Simulation summary

We ran r2SCAN+rVV10 on VWO4 in I41md and found that its formation energy is -2.46 eV/atom.
We ran r²SCAN on Lu6NiTl2 in Immm and found that its formation energy is -0.30 eV/atom.